- Si, interstitial manganese atom, charge +2, spin 5/2, about Td symmetry, nucleus: Si with 4 Si at 2.35 to 2.36 Å, 4.54 Å from the atom with the most spin, mean of 12 alike: r2SCAN on HSE06 geometries (remark: the isotropic part lacks core polarization) A_iso(²⁹Si) -1.36 MHz, b(²⁹Si) (A∥ = a + 2b) -0.23 MHz
- 4H-SiC, defect pair of antisite silicon on the carbon sublattice and an interstitial hydrogen atom, 4H polytype, charge 0, spin 1/2, on the hexagonal site of C, about Cs symmetry, nucleus: Si with 3 C at 1.87 Å and 1 Si at 2.15 Å, 2.5 Å from the atom with the most spin, mean of 2 alike: HSE06 (remark: this charge is never the stable one; the isotropic part lacks core polarization) A_iso(²⁹Si) -29.6 MHz, b(²⁹Si) (A∥ = a + 2b) -2.84 MHz